Simulation summary

CuPdCl4 in P-1 / r2SCAN+rVV10 / computed band gap 0.70 eV